Computed values

[r2SCAN+rVV10] Mg2GeHfO6 [R3], neutral Ge vacancy, 40-atom cell: total magnetization of the cell = 4 μ_B, largest local magnetic moment (spin contribution) = 0.634 μ_B
[HSE06@PBE] cubic F2Sr: theoretical bandgap = 9.4 eV